We ran r2SCAN+rVV10 on NaCl-type ErAs(100)/fcc Cu(111), lattice match 3 and found that its interfacial work of separation is 1.90 J m-2, its minimum atom–atom distance between film and substrate is 2.40 Å and its work function of ErAs minus that of Cu is -0.861 eV.
When monoclinic TiS3(001)/rhombohedral Al2O3(01-12), lattice match 2 is calculated with r2SCAN+rVV10, the interfacial work of separation is 0.404 J m-2, the minimum atom–atom distance between film and substrate is 2.86 Å and the interfacial dipole is -0.549 eV.
When tetragonal NbRu(110)/orthorhombic IrSi(101) is calculated with r2SCAN+rVV10, the interfacial work of separation is 4.75 J m-2, the minimum atom–atom distance between film and substrate is 2.42 Å and the work function of NbRu minus that of IrSi is -1.02 eV.
When Fm-3m Au(111) on Fm-3m Cs2ZrCl6(111) is calculated with r2SCAN+rVV10 (remark: this method failed a lab check: work of separation), the interfacial work of separation is 0.373 J m-2.
When α-Ta(100)/cubic MnS(100) is calculated with r2SCAN+rVV10 (remark: this method failed a lab check: work of separation), the interfacial work of separation is 2.44 J m-2.
We ran r2SCAN+rVV10 on MAX-phase Ti2GaN(0001)/cubic TaN(100) and found that its interfacial work of separation is 3.99 J m-2, its minimum atom–atom distance between film and substrate is 2.03 Å and its work function of Ti2GaN minus that of TaN is 1.80 eV.
We ran r2SCAN+rVV10 on orthorhombic RuAs2(101)/cubic BaO(100) and found that its interfacial work of separation is 0.888 J m-2, its minimum atom–atom distance between film and substrate is 1.89 Å and its interfacial dipole is 3.14 eV.
When hexagonal MoP(10-10)/rutile-type CoF2(100), lattice match 4 is calculated with r2SCAN+rVV10 (remark: this method failed a lab check: work of separation), the interfacial work of separation is 0.647 J m-2.